Relaxed structures from a DFT study of W on In's site in InAl3P4 (P-43m)

They can include metastable forms and reference structures, such as a clean host or a free molecule. Learned potentials proposed many of the starting structures, and made any amorphous part.

A periodic cell (Al36In11P48W, atomic moments summing to 0.8 μB), relaxed in r2SCAN:
96
Lattice="5.5794 11.1589 5.5794 5.5794 5.5794 -11.1589 -5.5794 11.1589 -5.5794" pbc="T T T"
Al 0.009 13.97 -13.962
P 1.455 15.287 -12.607
In -0.006 11.167 -11.153
Al -2.783 13.955 -11.169
Al 2.792 13.953 -11.156
In 0.001 16.75 -11.159
Al 2.79 19.529 -11.162
In 5.578 22.331 -11.159
Al 2.801 8.361 -11.146
P 4.126 9.714 -9.703
P 1.458 12.622 -9.698
P 7.04 12.62 -9.697
P -1.453 15.287 -9.708
P 4.125 15.291 -9.702
P 1.461 18.201 -9.699
P 7.054 18.194 -9.682
P 4.128 20.863 -9.707
P 7.041 23.773 -9.694
Al 2.808 5.598 -8.387
Al -0.008 8.373 -8.364
Al 5.572 8.357 -8.384
Al -2.811 11.18 -8.351
Al 2.788 11.158 -8.369
Al 0.002 13.957 -8.368
Al 5.581 13.955 -8.369
Al 2.788 16.74 -8.364
Al 5.582 19.53 -8.365
Al 2.792 22.315 -8.371
P 4.126 23.786 -7.056
P 4.119 7.046 -7.035
P 1.451 9.707 -7.033
P 7.033 9.692 -7.047
P -1.456 12.626 -7.04
P 4.118 12.624 -7.041
P 1.452 15.291 -7.025
P 7.03 15.289 -7.03
P 4.114 18.208 -7.034
P 1.455 20.867 -7.031
P 7.04 20.856 -7.025
P 9.792 18.114 -6.941
In 0.004 5.587 -5.584
Al -2.801 8.386 -5.567
Al 2.789 8.377 -5.577
W -5.578 11.159 -5.579
In 0 11.171 -5.579
In 5.587 11.167 -5.591
Al -2.803 13.939 -5.585
Al 2.791 13.953 -5.576
Al 8.383 13.966 -5.584
In -0.009 16.75 -5.57
In 5.576 16.75 -5.579
Al 2.781 19.532 -5.567
P -4.212 12.536 -4.213
P 9.792 15.371 -4.213
P 1.46 7.041 -4.121
P -1.448 9.709 -4.124
P 4.133 9.71 -4.129
P 1.46 12.622 -4.118
P 7.051 12.623 -4.128
P -1.465 15.275 -4.126
P 4.126 15.288 -4.123
P 1.45 18.206 -4.1
P 7.029 18.203 -4.118
P 4.102 20.874 -4.105
Al 0.013 2.778 -2.775
Al -2.787 5.573 -2.787
Al 2.791 5.579 -2.79
Al 0.003 8.373 -2.788
Al 5.582 8.373 -2.788
Al -2.809 11.146 -2.808
Al 2.795 11.159 -2.792
Al -0.003 13.95 -2.789
Al 5.586 13.951 -2.797
Al -2.791 16.733 -2.79
Al 2.788 16.736 -2.784
Al -0.007 19.551 -2.771
P 1.457 4.132 -1.455
P -1.461 7.043 -1.461
P 4.119 7.044 -1.46
P 1.456 9.711 -1.454
P -1.475 12.617 -1.475
P 4.122 12.626 -1.462
P 7.05 15.292 -1.475
P -1.463 18.197 -1.463
P 4.105 18.207 -1.453
P 1.452 15.283 -1.449
P 1.372 20.949 -1.361
In 0.001 5.59 0
Al 2.788 8.374 0.002
In 0 11.17 0
In 5.579 11.17 -0.001
Al 2.791 13.949 0.006
P 4.127 9.709 1.45
P 7.041 12.626 1.448
P 4.135 15.272 1.464
Al 2.811 11.146 2.812

A periodic cell (Al36In11P48W, charge +2, atomic moments summing to 0.8 μB), relaxed in r2SCAN:
96
Lattice="5.5794 11.1589 5.5794 5.5794 5.5794 -11.1589 -5.5794 11.1589 -5.5794" pbc="T T T"
W 0.003 16.735 -16.733
Al 0.06 13.949 -13.93
P 1.457 15.298 -12.589
Al -2.769 13.969 -11.177
Al 2.786 19.526 -11.155
In 5.577 22.313 -11.159
Al 2.776 8.39 -11.097
In 0.002 11.183 -11.144
Al 2.803 13.954 -11.144
In 0.001 16.752 -11.132
P 4.131 9.73 -9.704
P 1.461 12.63 -9.691
P -1.457 15.287 -9.701
P 4.122 15.303 -9.696
P 1.462 18.205 -9.695
P 7.061 18.204 -9.675
P 4.126 20.863 -9.707
P 7.042 23.758 -9.693
Al 2.78 5.647 -8.356
Al 5.529 8.389 -8.355
Al -2.781 11.229 -8.379
Al 2.788 11.173 -8.358
Al 0.012 13.972 -8.367
Al 5.571 13.955 -8.379
Al 2.783 16.747 -8.357
Al 5.573 19.53 -8.361
Al 2.793 22.318 -8.381
Al -0.016 8.39 -8.347
P 7.035 9.683 -7.052
P 4.13 23.793 -7.067
P 4.124 7.046 -7.019
P 1.459 9.709 -7.035
P -1.442 12.625 -7.036
P 4.121 12.633 -7.039
P 1.456 15.297 -7.017
P 7.011 15.303 -7.031
P 4.107 18.218 -7.03
P 7.044 20.846 -7.021
P 1.459 20.875 -7.037
P 9.818 18.121 -6.908
In 0.015 5.6 -5.577
Al 2.79 8.392 -5.566
In 0.026 11.175 -5.579
In 5.581 11.171 -5.598
Al 8.354 13.949 -5.636
Al -2.773 13.971 -5.629
Al 2.791 13.957 -5.573
In -0.015 16.753 -5.576
In 5.551 16.759 -5.577
Al 2.767 19.537 -5.572
Al -2.771 8.367 -5.516
P -4.234 12.55 -4.243
P 9.807 15.366 -4.232
P 1.467 7.048 -4.118
P -1.43 9.72 -4.123
P 4.142 9.716 -4.125
P 1.464 12.626 -4.117
P 7.062 12.635 -4.139
P -1.47 15.268 -4.124
P 4.12 15.296 -4.12
P 1.44 18.217 -4.09
P 7.012 18.208 -4.113
P 4.087 20.878 -4.101
Al 0.06 2.808 -2.802
Al -2.773 5.568 -2.772
Al 2.801 5.593 -2.791
Al 0.015 8.374 -2.777
Al 5.585 8.377 -2.788
Al -2.78 11.111 -2.779
Al 2.801 11.166 -2.797
Al 0.002 13.948 -2.794
Al 5.582 13.956 -2.811
Al 2.779 16.739 -2.782
Al -0.058 19.532 -2.802
P 1.455 4.149 -1.45
P -1.461 7.051 -1.461
P 4.121 7.054 -1.458
P 1.463 9.723 -1.458
P -1.481 12.624 -1.481
P 4.125 12.636 -1.47
P 1.45 15.284 -1.453
P 7.055 15.295 -1.491
P -1.464 18.183 -1.465
P 4.095 18.214 -1.446
P 1.356 20.945 -1.338
In 0.003 5.614 0.001
Al 2.779 8.375 -0.009
In -0.001 11.159 -0.001
In 5.58 11.178 -0.029
Al 2.793 13.948 -0.005
P 4.127 9.723 1.432
P 7.043 12.629 1.431
P 1.463 7.049 1.463
P 4.135 15.261 1.466
Al 2.775 5.568 2.775
Al 2.781 11.112 2.781

A periodic cell (Al18In5P24W, charge +3), relaxed in HSE06 with forces of up to 0.16 eV/Å left:
48
Lattice="-5.5794 -5.5794 5.5794 -5.5794 5.5794 5.5794 -5.5794 0 -11.1589" pbc="T T T"
Al -8.389 0.102 -8.344
P -7.051 1.482 -6.991
Al -8.33 -2.763 -5.66
In -5.59 -0.004 -5.534
Al -8.352 2.79 -5.487
P -9.823 -4.221 -4.237
P -7.06 -1.496 -4.123
P -9.696 1.429 -4.125
Al -11.233 -2.761 -2.755
Al -2.819 -0.071 -2.814
Al -8.356 -0.023 -2.782
Al -11.056 2.789 -2.778
Al -5.578 2.764 -2.776
P -7.053 -4.13 -1.492
P -9.683 -1.504 -1.485
P -4.162 -1.443 -1.452
P -7.04 1.441 -1.453
P -12.577 1.486 -1.49
P -9.706 4.151 -1.428
Al -8.368 -2.828 -0.002
In -11.113 -0.008 -0.037
In -5.618 -0.009 0.027
Al -8.366 2.772 -0.003
P -1.327 -1.319 1.328
P -12.57 -1.44 1.443
P -9.694 1.442 1.446
P -7.027 4.152 1.421
P -9.684 -4.131 1.486
P -7.049 -1.504 1.478
P -4.162 1.487 1.482
Al -5.503 -2.762 2.749
Al -13.915 -0.071 2.804
Al -8.379 -0.024 2.774
Al -11.16 2.763 2.768
Al -5.678 2.79 2.77
P -9.675 -1.497 4.116
P -4.098 -1.433 4.095
P -7.039 1.43 4.115
P -6.915 -4.225 4.236
In -11.142 -0.004 5.524
Al -8.383 2.787 5.481
W -5.583 -5.545 5.583
In -5.576 0.007 5.572
Al -8.403 -2.76 5.655
P -9.685 1.48 6.99
P -7.055 -1.426 7.056
Al -8.346 0.099 8.338
P -9.841 -1.313 9.832

A periodic cell (Al18In5P24W, charge +2, net moment 1 μB), relaxed in HSE06 with forces of up to 0.11 eV/Å left:
48
Lattice="-5.5794 -5.5794 5.5794 -5.5794 5.5794 5.5794 -5.5794 0 -11.1589" pbc="T T T"
Al -8.36 0.07 -8.371
P -7.036 1.467 -7.007
P -9.815 4.212 -6.908
Al -8.338 -2.774 -5.652
In -5.568 -0.002 -5.55
Al -8.355 2.795 -5.525
P -9.798 -4.186 -4.257
P -7.049 -1.48 -4.142
P -12.628 -1.432 -4.107
P -9.688 1.435 -4.132
Al -11.207 -2.784 -2.779
Al -2.788 -0.055 -2.799
Al -8.353 -0.018 -2.792
Al -11.083 2.798 -2.802
Al -5.567 2.775 -2.78
P -7.055 -4.127 -1.507
P -9.685 -1.497 -1.49
P -4.148 -1.451 -1.463
P -7.029 1.442 -1.459
P -12.582 1.478 -1.498
P -9.698 4.138 -1.446
Al -8.362 -2.819 -0.01
In -11.125 -0.008 -0.043
In -5.595 -0.008 0.018
Al -8.36 2.777 -0.01
P -12.574 -1.449 1.44
P -9.693 1.442 1.436
P -7.023 4.141 1.424
P -9.67 -4.129 1.484
P -7.037 -1.496 1.465
P -4.144 1.481 1.476
Al -5.52 -2.784 2.758
Al -13.935 -0.055 2.775
Al -8.37 -0.019 2.77
Al -11.157 2.774 2.757
Al -5.642 2.799 2.781
P -9.673 -1.483 4.12
P -4.094 -1.438 4.084
P -7.037 1.436 4.11
P -6.926 -4.19 4.239
In -11.153 -0.001 5.524
Al -8.371 2.791 5.506
W -5.578 -5.554 5.577
Al -8.383 -2.774 5.631
In -5.571 0.005 5.565
P -6.92 4.206 6.896
P -9.69 1.463 6.991
Al -8.364 0.066 8.351

A periodic cell (Al18In5P24W, charge +1, net moment 2 μB), relaxed in HSE06:
48
Lattice="-5.5794 -5.5794 5.5794 -5.5794 5.5794 5.5794 -5.5794 0 -11.1589" pbc="T T T"
Al -8.362 0.044 -8.373
P -7.048 1.476 -7.017
Al -8.368 -2.788 -5.619
In -5.585 0.001 -5.565
Al -8.376 2.808 -5.546
P -9.785 -4.196 -4.209
P -7.051 -1.477 -4.133
P -9.699 1.447 -4.127
Al -11.191 -2.79 -2.794
Al -8.366 -0.011 -2.792
Al -2.783 -0.026 -2.785
Al -11.12 2.808 -2.805
Al -5.574 2.778 -2.783
P -7.049 -4.133 -1.48
P -9.698 -1.484 -1.476
P -4.141 -1.452 -1.461
P -7.035 1.444 -1.454
P -12.598 1.48 -1.482
P -9.703 4.134 -1.447
Al -8.368 -2.81 -0.003
In -11.146 -0.003 -0.027
In -5.586 -0.003 0.017
Al -8.367 2.784 -0.003
P -1.376 -1.366 1.37
P -9.699 1.444 1.447
P -7.031 4.136 1.44
P -9.687 -4.133 1.473
P -12.594 -1.451 1.453
P -7.036 -1.482 1.467
P -4.138 1.48 1.476
Al -5.546 -2.789 2.787
Al -13.951 -0.027 2.777
Al -8.369 -0.012 2.784
Al -11.162 2.777 2.775
Al -5.615 2.81 2.799
P -9.682 -1.478 4.125
P -4.106 -1.439 4.104
P -7.036 1.448 4.119
P -6.951 -4.197 4.204
Al -8.361 2.806 5.54
W -5.583 -5.565 5.582
Al -8.365 -2.789 5.613
In -11.148 0 5.555
In -5.577 0.003 5.574
P -7.048 -1.437 7.048
P -9.69 1.475 7.013
Al -8.373 0.043 8.366
P -9.787 -1.36 9.788

A periodic cell (Al18In5P24W, net moment 1 μB), relaxed in HSE06:
48
Lattice="-5.5794 -5.5794 5.5794 -5.5794 5.5794 5.5794 -5.5794 0 -11.1589" pbc="T T T"
Al -8.339 0.018 -8.396
P -7.029 1.464 -7.036
Al -8.372 -2.798 -5.605
In -5.566 0.002 -5.584
Al -8.377 2.804 -5.588
P -9.779 -4.201 -4.229
P -7.037 -1.463 -4.145
P -9.694 1.45 -4.135
Al -11.162 -2.807 -2.82
Al -8.362 -0.006 -2.802
Al -2.762 -0.014 -2.772
Al -11.142 2.809 -2.82
P -7.049 -4.132 -1.487
P -9.698 -1.474 -1.48
P -4.126 -1.465 -1.468
P -7.024 1.446 -1.461
P -12.601 1.47 -1.483
P -9.693 4.127 -1.465
Al -8.364 -2.8 -0.01
In -11.153 -0.004 -0.029
In -5.566 -0.005 0.006
Al -8.36 2.789 -0.01
P -12.599 -1.462 1.444
P -9.697 1.448 1.44
P -7.028 4.128 1.445
P -9.676 -4.133 1.467
P -7.027 -1.472 1.454
P -4.125 1.473 1.466
Al -11.145 -2.794 2.786
Al -5.562 -2.803 2.794
Al -13.962 -0.013 2.751
Al -8.362 -0.007 2.78
Al -11.16 2.783 2.77
Al -5.584 2.81 2.804
P -9.684 -1.467 4.123
P -4.099 -1.444 4.095
P -7.035 1.451 4.116
P -6.946 -4.198 4.204
W -5.578 -5.57 5.57
Al -8.349 -2.801 5.585
In -11.155 0.001 5.558
In -5.571 -0.003 5.566
Al -8.35 2.806 5.57
P -6.942 4.205 6.938
P -7.042 -1.442 7.04
P -9.696 1.463 7.016
Al -8.383 0.018 8.373
P -9.784 -1.371 9.785

A periodic cell (Al18In5P24W, charge -1), relaxed in HSE06:
48
Lattice="-5.5794 -5.5794 5.5794 -5.5794 5.5794 5.5794 -5.5794 0 -11.1589" pbc="T T T"
P -7.056 1.468 -7.041
Al -8.407 -2.822 -5.589
In -5.595 -0.006 -5.603
Al -8.412 2.808 -5.602
P -9.801 -4.227 -4.233
P -7.053 -1.469 -4.144
P -9.719 1.446 -4.134
Al -11.161 -2.829 -2.836
Al -8.387 -0.012 -2.805
Al -2.774 0.002 -2.766
Al -11.186 2.811 -2.829
Al -5.583 2.782 -2.798
P -7.06 -4.142 -1.47
P -9.722 -1.476 -1.474
P -4.136 -1.475 -1.47
P -7.042 1.439 -1.465
P -12.621 1.46 -1.478
P -9.708 4.114 -1.468
Al -8.383 -2.802 -0.008
In -11.18 -0.01 -0.019
In -5.571 -0.009 0.001
Al -8.376 2.786 -0.009
P -1.382 -1.365 1.357
P -9.711 1.441 1.447
P -9.705 -4.146 1.453
P -12.624 -1.472 1.451
P -7.036 -1.476 1.45
P -4.133 1.463 1.464
P -7.05 4.117 1.454
Al -13.986 0.001 2.75
Al -5.598 -2.824 2.818
Al -8.372 -0.015 2.787
Al -2.775 -0.011 2.763
Al -11.178 2.778 2.779
Al -5.576 2.81 2.813
P -9.702 -1.472 4.127
P -4.123 -1.459 4.106
P -7.047 1.448 4.117
P -6.955 -4.229 4.213
Al -8.346 -2.824 5.57
In -11.166 -0.007 5.578
In -5.591 -0.016 5.567
Al -8.352 2.806 5.589
W -5.588 5.57 5.572
P -7.053 -1.458 7.036
P -9.71 1.464 7.025
Al -8.402 -0.008 8.376
P -9.798 -1.364 9.781

A periodic cell (Al18In5P24W, charge -3), relaxed in HSE06:
48
Lattice="-5.5794 -5.5794 5.5794 -5.5794 5.5794 5.5794 -5.5794 0 -11.1589" pbc="T T T"
P -7.037 1.474 -7.054
P -9.681 -1.443 -7.044
Al -8.419 -2.848 -5.584
In -5.567 0.019 -5.596
Al -8.385 2.822 -5.62
P -9.795 -4.255 -4.268
P -7.052 -1.444 -4.165
P -9.686 1.472 -4.133
Al -11.143 -2.86 -2.888
Al -5.595 -2.745 -2.801
Al -13.95 0.036 -2.769
Al -8.361 0.007 -2.8
Al -11.177 2.832 -2.849
Al -2.762 0.037 -2.743
P -7.045 -4.104 -1.468
P -9.723 -1.463 -1.496
P -4.124 -1.456 -1.457
P -12.585 1.483 -1.472
P -7.021 1.486 -1.473
P -9.692 4.139 -1.485
P -15.305 -1.329 -1.404
Al -8.358 -2.728 -0.011
In -11.141 0.009 -0.018
In -5.573 0.01 0
Al -8.358 2.834 -0.01
P -9.671 -4.1 1.447
P -12.599 -1.451 1.442
P -1.413 -1.331 1.381
P -6.994 -1.465 1.474
P -9.694 1.487 1.454
P -4.136 1.489 1.459
P -7.035 4.145 1.469
Al -13.963 0.035 2.731
Al -2.77 0.032 2.746
Al -11.128 -2.745 2.778
Al -8.354 0.004 2.779
Al -5.551 2.836 2.834
Al -5.574 -2.856 2.875
P -9.666 -1.449 4.139
P -7.045 1.476 4.119
P -6.927 -4.252 4.248
Al -8.299 -2.842 5.566
In -11.151 0.01 5.571
In -5.571 0.012 5.565
Al -8.341 2.823 5.61
W -5.573 5.508 5.569
P -7.032 -1.44 7.029
P -9.694 1.471 7.038

A periodic cell (Al18In5P24W, charge -3, net moment 4 μB), relaxed in HSE06:
48
Lattice="-5.5794 -5.5794 5.5794 -5.5794 5.5794 5.5794 -5.5794 0 -11.1589" pbc="T T T"
P -7.029 1.467 -7.042
Al -8.421 -2.833 -5.587
In -5.565 0.013 -5.591
Al -8.4 2.828 -5.62
P -9.75 -4.177 -4.189
P -7.038 -1.448 -4.154
P -9.694 1.473 -4.135
Al -11.151 -2.837 -2.861
Al -5.578 -2.749 -2.795
Al -13.967 0.017 -2.766
Al -8.361 0.005 -2.804
Al -2.74 0.028 -2.759
Al -11.178 2.831 -2.846
P -7.033 -4.109 -1.467
P -9.708 -1.454 -1.48
P -4.103 -1.444 -1.461
P -12.603 1.473 -1.465
P -7.022 1.474 -1.466
P -9.698 4.134 -1.479
P -15.296 -1.385 -1.437
Al -8.356 -2.743 -0.008
In -11.153 0.002 -0.019
In -5.564 0.004 -0.005
Al -8.362 2.827 -0.01
P -9.685 -4.107 1.448
P -12.615 -1.441 1.441
P -1.425 -1.389 1.42
P -9.699 1.471 1.446
P -7.006 -1.448 1.463
P -4.123 1.475 1.45
P -7.025 4.136 1.458
Al -13.978 0.029 2.74
Al -2.754 0.019 2.747
Al -5.57 -2.839 2.843
Al -11.143 -2.749 2.773
Al -8.358 0.004 2.786
Al -5.546 2.835 2.831
P -9.683 -1.452 4.133
P -4.107 -1.444 4.106
P -7.032 1.475 4.121
P -6.972 -4.175 4.172
Al -8.301 -2.831 5.57
In -11.154 0.009 5.569
In -5.568 0.005 5.566
Al -8.323 2.828 5.604
W -5.576 5.542 5.574
P -7.029 -1.438 7.029
P -9.694 1.464 7.027

A periodic cell (Al18In5P24W, charge -2, net moment 1 μB), relaxed in HSE06:
48
Lattice="-5.5794 -5.5794 5.5794 -5.5794 5.5794 5.5794 -5.5794 0 -11.1589" pbc="T T T"
P -7.056 1.458 -7.048
Al -8.431 -2.852 -5.586
In -5.594 -0.003 -5.601
Al -8.406 2.808 -5.616
P -9.811 -4.253 -4.247
P -7.067 -1.468 -4.157
P -9.712 1.454 -4.134
Al -11.16 -2.857 -2.863
Al -5.608 -2.781 -2.8
Al -8.383 -0.007 -2.805
Al -2.773 0.015 -2.757
Al -11.195 2.812 -2.836
P -7.061 -4.133 -1.469
P -9.728 -1.478 -1.485
P -4.135 -1.475 -1.468
P -12.614 1.458 -1.474
P -7.039 1.453 -1.467
P -9.71 4.117 -1.476
Al -8.378 -2.776 -0.008
In -11.171 -0.011 -0.02
In -5.578 -0.01 0
Al -8.379 2.798 -0.01
P -9.699 -4.134 1.448
P -12.622 -1.471 1.449
P -1.407 -1.355 1.376
P -7.025 -1.476 1.465
P -9.716 1.455 1.452
P -4.143 1.462 1.462
P -7.054 4.118 1.459
Al -13.987 0.013 2.74
Al -5.596 -2.857 2.846
Al -11.152 -2.781 2.78
Al -8.374 -0.01 2.786
Al -2.781 -0.005 2.755
Al -5.567 2.816 2.821
P -9.693 -1.469 4.136
P -4.128 -1.461 4.111
P -7.054 1.458 4.118
P -6.949 -4.251 4.229
Al -8.328 -2.85 5.568
In -11.168 -0.007 5.578
In -5.591 -0.013 5.568
Al -8.355 2.808 5.605
W -5.589 5.528 5.569
P -7.05 -1.46 7.031
P -9.709 1.455 7.029
Al -8.397 -0.001 8.384
P -9.768 -1.354 9.764

A periodic cell (Al18In5P24W, charge -2, net moment 5 μB), relaxed in HSE06:
48
Lattice="-5.5794 -5.5794 5.5794 -5.5794 5.5794 5.5794 -5.5794 0 -11.1589" pbc="T T T"
P -7.047 1.448 -7.048
Al -8.426 -2.834 -5.581
In -5.588 0 -5.601
Al -8.415 2.807 -5.617
P -9.762 -4.173 -4.179
P -7.046 -1.464 -4.146
P -9.718 1.449 -4.139
Al -11.165 -2.836 -2.845
Al -5.595 -2.789 -2.793
Al -8.387 -0.009 -2.81
Al -2.753 0.011 -2.754
Al -11.196 2.809 -2.837
Al -5.587 2.79 -2.804
P -7.053 -4.138 -1.466
P -9.723 -1.467 -1.468
P -4.123 -1.467 -1.463
P -7.044 1.444 -1.464
P -12.63 1.452 -1.465
P -9.714 4.112 -1.474
Al -8.378 -2.788 -0.007
In -11.184 -0.01 -0.019
In -5.573 -0.009 -0.003
Al -8.38 2.79 -0.008
P -12.634 -1.464 1.445
P -9.718 1.443 1.446
P -4.13 1.451 1.448
P -9.706 -4.137 1.45
P -7.033 -1.463 1.451
P -7.044 4.114 1.454
Al -14.005 0.011 2.736
Al -2.76 -0.024 2.739
Al -5.594 -2.837 2.827
Al -8.372 -0.008 2.792
Al -5.566 2.808 2.819
P -9.712 -1.466 4.126
P -4.122 -1.461 4.102
P -7.042 1.449 4.124
P -6.998 -4.172 4.162
P -4.179 4.157 4.161
Al -8.333 -2.833 5.564
In -11.168 -0.001 5.58
In -5.588 -0.032 5.569
Al -8.344 2.807 5.601
W -5.59 5.569 5.57
P -7.056 -1.457 7.037
P -9.712 1.447 7.032
P -6.999 4.159 6.98
Al -8.419 -0.024 8.403

A periodic cell (Al18In5P24W, charge -1, net moment 2 μB), relaxed in HSE06:
48
Lattice="-5.5794 -5.5794 5.5794 -5.5794 5.5794 5.5794 -5.5794 0 -11.1589" pbc="T T T"
P -9.692 -1.448 -7.044
P -7.036 1.461 -7.04
Al -8.394 -2.827 -5.592
In -5.573 0.009 -5.585
Al -8.379 2.814 -5.603
P -9.777 -4.221 -4.233
P -7.05 -1.456 -4.149
P -9.698 1.465 -4.134
Al -11.157 -2.837 -2.845
Al -5.596 -2.78 -2.8
Al -13.958 0.015 -2.775
Al -8.369 0.006 -2.801
Al -11.168 2.825 -2.829
Al -2.767 0.004 -2.75
P -7.058 -4.123 -1.475
P -9.709 -1.47 -1.485
P -4.134 -1.463 -1.455
P -12.595 1.469 -1.476
P -7.026 1.46 -1.457
P -9.699 4.13 -1.467
P -15.319 -1.355 -1.399
Al -8.367 -2.773 -0.003
In -11.152 -0.001 -0.023
In -5.576 -0.001 0.016
Al -8.366 2.8 -0.004
P -12.6 -1.46 1.448
P -1.412 -1.35 1.39
P -9.678 -4.124 1.467
P -7.023 -1.47 1.477
P -9.704 1.462 1.452
P -4.14 1.472 1.473
P -7.039 4.131 1.461
Al -13.97 0.003 2.744
Al -11.141 -2.779 2.791
Al -5.578 -2.836 2.839
Al -8.366 0.004 2.794
Al -2.777 0.011 2.767
Al -5.572 2.824 2.824
P -9.685 -1.458 4.141
P -7.044 1.467 4.131
P -6.96 -4.219 4.227
Al -8.341 -2.825 5.586
In -11.163 0.006 5.573
In -5.579 -0.007 5.574
Al -8.359 2.817 5.604
W -5.576 5.546 5.573
P -7.042 -1.446 7.04
P -9.704 1.458 7.034

A periodic cell (Al18In5P24W, charge -1, net moment 4 μB), relaxed in HSE06 with forces of up to 0.11 eV/Å left:
48
Lattice="-5.5794 -5.5794 5.5794 -5.5794 5.5794 5.5794 -5.5794 0 -11.1589" pbc="T T T"
P -7.065 1.47 -7.026
Al -8.396 -2.849 -5.586
In -5.599 0.003 -5.597
Al -8.397 2.852 -5.593
P -9.721 -4.224 -4.144
P -7.055 -1.468 -4.148
P -9.704 1.476 -4.134
Al -11.158 -2.846 -2.823
Al -5.598 -2.785 -2.789
Al -13.931 0.002 -2.803
Al -8.372 0.006 -2.807
Al -2.793 0 -2.797
Al -11.167 2.847 -2.826
P -9.708 -1.466 -1.485
P -4.134 -1.452 -1.466
P -12.588 1.462 -1.48
P -7.029 1.457 -1.464
P -9.698 4.127 -1.452
P -7.027 -4.126 -1.435
Al -8.369 -2.775 -0.001
In -11.149 -0.002 -0.018
In -5.579 -0.002 0.011
Al -8.367 2.789 -0.003
P -9.711 -4.127 1.433
P -1.433 -1.344 1.431
P -7.039 4.128 1.446
P -7.024 -1.466 1.476
P -12.601 -1.447 1.457
P -9.705 1.46 1.46
P -4.147 1.466 1.475
Al -11.142 -2.784 2.782
Al -5.576 -2.847 2.816
Al -13.943 0 2.793
Al -8.362 0.005 2.8
Al -2.804 0.001 2.795
Al -5.572 2.848 2.821
P -7.01 -4.228 4.139
P -9.678 -1.472 4.138
P -4.132 -1.474 4.132
P -7.036 1.478 4.128
W -5.577 -5.576 5.579
Al -8.335 -2.849 5.579
In -11.137 -0.002 5.585
In -5.579 0 5.573
Al -8.341 2.85 5.59
P -7.021 -1.471 7.021
P -9.674 1.466 7.017
P -9.725 -1.342 9.72

A periodic cell (Al18In5P24W, charge +3), relaxed in DD-RSH-CAM:
48
Lattice="-5.5794 -5.5794 5.5794 -5.5794 5.5794 5.5794 -5.5794 0 -11.1589" pbc="T T T"
Al -8.392 0.102 -8.337
P -7.05 1.486 -6.993
Al -8.328 -2.758 -5.659
In -5.59 -0.006 -5.538
Al -8.35 2.789 -5.485
P -9.819 -4.218 -4.235
P -7.058 -1.494 -4.12
P -12.633 -1.43 -4.103
P -9.695 1.433 -4.12
Al -11.23 -2.757 -2.752
Al -2.824 -0.068 -2.815
Al -8.357 -0.024 -2.782
Al -11.06 2.788 -2.776
Al -5.58 2.763 -2.774
P -7.047 -4.129 -1.492
P -9.679 -1.505 -1.481
P -4.159 -1.446 -1.455
P -7.046 1.441 -1.453
P -12.584 1.487 -1.49
P -9.702 4.148 -1.435
Al -8.367 -2.834 -0.002
In -11.116 -0.007 -0.037
In -5.615 -0.008 0.025
Al -8.367 2.774 -0.003
P -1.334 -1.321 1.333
P -12.572 -1.442 1.447
P -9.69 1.441 1.447
P -7.032 4.151 1.426
P -9.689 -4.129 1.485
P -7.053 -1.503 1.473
P -4.157 1.487 1.484
Al -5.508 -2.759 2.745
Al -13.912 -0.068 2.807
Al -8.378 -0.025 2.774
Al -11.158 2.762 2.765
Al -5.677 2.79 2.768
P -9.676 -1.496 4.112
P -4.1 -1.438 4.094
P -7.04 1.432 4.112
P -6.919 -4.222 4.235
In -11.142 -0.006 5.528
Al -8.383 2.786 5.48
W -5.581 -5.551 5.582
In -5.575 0.01 5.573
Al -8.408 -2.757 5.655
P -9.686 1.483 6.992
Al -8.343 0.101 8.33
P -9.831 -1.317 9.825

A periodic cell (Al18In5P24W, charge +2, net moment 1 μB), relaxed in DD-RSH-CAM:
48
Lattice="-5.5794 -5.5794 5.5794 -5.5794 5.5794 5.5794 -5.5794 0 -11.1589" pbc="T T T"
Al -8.363 0.071 -8.363
P -7.034 1.473 -7.01
P -9.803 4.206 -6.915
Al -8.336 -2.771 -5.65
In -5.569 -0.002 -5.553
Al -8.354 2.791 -5.522
P -9.795 -4.187 -4.258
P -7.047 -1.48 -4.138
P -12.627 -1.438 -4.107
P -9.688 1.437 -4.126
Al -11.201 -2.781 -2.778
Al -2.793 -0.053 -2.8
Al -8.352 -0.019 -2.792
Al -11.085 2.798 -2.799
Al -5.569 2.772 -2.78
P -7.051 -4.127 -1.504
P -9.681 -1.496 -1.486
P -4.145 -1.454 -1.464
P -7.033 1.442 -1.458
P -12.589 1.48 -1.499
P -9.695 4.138 -1.45
Al -8.361 -2.82 -0.01
In -11.127 -0.006 -0.044
In -5.592 -0.006 0.018
Al -8.361 2.779 -0.011
P -12.575 -1.451 1.442
P -9.69 1.443 1.437
P -7.028 4.141 1.427
P -9.673 -4.127 1.482
P -7.039 -1.494 1.463
P -4.139 1.482 1.479
Al -5.526 -2.784 2.756
Al -13.931 -0.053 2.777
Al -8.37 -0.019 2.769
Al -11.156 2.773 2.756
Al -5.641 2.801 2.778
P -9.675 -1.483 4.113
P -4.096 -1.445 4.083
P -7.035 1.437 4.105
P -6.932 -4.189 4.242
In -11.152 -0.004 5.526
Al -8.369 2.788 5.504
W -5.576 -5.566 5.575
Al -8.388 -2.77 5.629
In -5.57 0.006 5.566
P -6.929 4.204 6.903
P -9.692 1.469 6.992
Al -8.362 0.069 8.342
